formula	space group	theory	result	experimental value
C₆H₁₀Cu₄I₄N₈S₂	P1̄	r2SCAN+rVV10	band gap pressure coefficient 25.1 meV/GPa; calculated volumetric deformation potential of the energy gap -0.40 eV; calculated aV (lowest direct gap) -0.70 eV; inverse volume compressibility 15.8 GPa	-
Sr(BF4)2	C2/m	r2SCAN	band gap pressure coefficient 109 meV/GPa; calculated volumetric deformation potential of the energy gap -5.13 eV; calculated aV (lowest direct gap) -4.88 eV; inverse volume compressibility 46.9 GPa	-
orthorhombic metaboric acid (H₃B₃O₆)	-	r2SCAN+rVV10	band gap pressure coefficient 143 meV/GPa; calculated volumetric deformation potential of the energy gap -2.64 eV; calculated aV (lowest direct gap) -2.65 eV; inverse volume compressibility 18.4 GPa	-
Na₃AuO₂	P4₂/mnm	r2SCAN	band gap pressure coefficient 5.0 meV/GPa; calculated volumetric deformation potential of the energy gap -0.22 eV; calculated aV (lowest direct gap) -0.22 eV; inverse volume compressibility 44.3 GPa	-
Zn₄(P₂S₆)₃	C2/m	r2SCAN+rVV10	band gap pressure coefficient -69.5 meV/GPa; calculated volumetric deformation potential of the energy gap 1.25 eV; calculated aV (lowest direct gap) 1.13 eV; inverse volume compressibility 17.9 GPa	-
CaB4S7	Pmn21	r2SCAN	band gap pressure coefficient -71.9 meV/GPa; calculated volumetric deformation potential of the energy gap 4.26 eV; calculated aV (lowest direct gap) 2.83 eV; inverse volume compressibility 59.3 GPa	-
KNa₂Ni₂O₄	P2₁/c	r2SCAN+U	band gap pressure coefficient -13.8 meV/GPa; calculated volumetric deformation potential of the energy gap 0.77 eV; calculated aV (lowest direct gap) 0.80 eV; logarithmic derivative of the magnetic moment with respect to volume 0.73; inverse volume compressibility 55.7 GPa	-
Zr₃Ni₃As₄	I4̄3d	r2SCAN	band gap pressure coefficient 5.3 meV/GPa; calculated volumetric deformation potential of the energy gap -0.80 eV; calculated aV (lowest direct gap) -1.60 eV; inverse volume compressibility 150 GPa	-
C₁₂H₁₉Ga	P1̄	r2SCAN+rVV10	band gap pressure coefficient -92.4 meV/GPa; calculated volumetric deformation potential of the energy gap 0.95 eV; calculated aV (lowest direct gap) 0.77 eV; inverse volume compressibility 10.3 GPa	-
C20H28Cd3N2O20	P-1	r2SCAN+rVV10	band gap pressure coefficient -167 meV/GPa; calculated volumetric deformation potential of the energy gap 3.39 eV; calculated aV (lowest direct gap) 3.05 eV; inverse volume compressibility 20.3 GPa	-
Tl₃BrCl₂	Immm	r2SCAN+rVV10	band gap pressure coefficient -168 meV/GPa; calculated volumetric deformation potential of the energy gap 3.98 eV; calculated aV (lowest direct gap) 3.96 eV; inverse volume compressibility 23.7 GPa	-
NbPCl₁₀	P1̄	r2SCAN+rVV10	band gap pressure coefficient -46.9 meV/GPa; calculated volumetric deformation potential of the energy gap 0.57 eV; calculated aV (lowest direct gap) 0.57 eV; inverse volume compressibility 12.2 GPa	-
KBiSe2	R-3m	r2SCAN+rVV10	band gap pressure coefficient 41.5 meV/GPa; calculated volumetric deformation potential of the energy gap -1.59 eV; calculated aV (lowest direct gap) -0.28 eV; inverse volume compressibility 38.3 GPa	-
C14H16N2O2S	P-1	r2SCAN+rVV10	band gap pressure coefficient -90.6 meV/GPa; calculated volumetric deformation potential of the energy gap 1.18 eV; calculated aV (lowest direct gap) 0.81 eV; inverse volume compressibility 13.0 GPa	-
BiGeF₅	P1	r2SCAN	band gap pressure coefficient -135 meV/GPa; calculated volumetric deformation potential of the energy gap 1.43 eV; inverse volume compressibility 10.6 GPa	-
HgC₄N₃H₅Cl₂	P2₁/m	r2SCAN+rVV10	band gap pressure coefficient 6.8 meV/GPa; calculated volumetric deformation potential of the energy gap -0.11 eV; calculated aV (lowest direct gap) -0.11 eV; inverse volume compressibility 16.8 GPa	-
Rb₂TeSe₄	C2/m	r2SCAN+rVV10	band gap pressure coefficient -77.2 meV/GPa; calculated volumetric deformation potential of the energy gap 1.56 eV; calculated aV (lowest direct gap) 1.09 eV; inverse volume compressibility 20.2 GPa	-
SrSO₄ (strontium sulphate)	P2₁/c	r2SCAN	band gap pressure coefficient 97.6 meV/GPa; calculated volumetric deformation potential of the energy gap -6.36 eV; calculated aV (lowest direct gap) -6.41 eV; inverse volume compressibility 65.2 GPa	SrSO4 (celestite, Pnma): bulk modulus = 81.9 GPa
MnCrSnO6	P42nm	r2SCAN+U	band gap pressure coefficient 16.4 meV/GPa; calculated volumetric deformation potential of the energy gap -3.80 eV; calculated aV (lowest direct gap) -3.53 eV; logarithmic derivative of the magnetic moment with respect to volume 0.62; inverse volume compressibility 232 GPa	-
ordered Mg₀.₂Hg₀.₈Te	I4̄m2	r2SCAN+rVV10	band gap pressure coefficient 58.7 meV/GPa; calculated volumetric deformation potential of the energy gap -2.47 eV; calculated aV (lowest direct gap) -2.47 eV; inverse volume compressibility 42.0 GPa	-
MgVP2O7	P21/c	r2SCAN+U	band gap pressure coefficient -8.9 meV/GPa; calculated volumetric deformation potential of the energy gap 1.11 eV; calculated aV (lowest direct gap) 1.11 eV; logarithmic derivative of the magnetic moment with respect to volume 0.06; inverse volume compressibility 124 GPa	-
C₁₂H₁₇NO₄S	P2₁	r2SCAN+rVV10	band gap pressure coefficient 39.6 meV/GPa; calculated volumetric deformation potential of the energy gap -0.42 eV; calculated aV (lowest direct gap) -0.67 eV; inverse volume compressibility 10.7 GPa	-
Ba₂CaB₆O₁₂	R3̄c	r2SCAN	band gap pressure coefficient 93.7 meV/GPa; calculated volumetric deformation potential of the energy gap -4.54 eV; calculated aV (lowest direct gap) -4.73 eV; inverse volume compressibility 48.4 GPa	-
CsCl-type potassium bromide	-	r2SCAN+rVV10	band gap pressure coefficient 185 meV/GPa; calculated volumetric deformation potential of the energy gap -3.91 eV; calculated aV (lowest direct gap) -4.24 eV; inverse volume compressibility 21.1 GPa	bulk modulus = 17 GPa (CsCl structure, high-pressure phase, equation-of-state fit extrapolated to zero pressure, high-pressure X-ray diffraction); KBr (NaCl structure, Fm-3m): pressure slope of the gap = 180 meV/GPa (from exciton energy shift)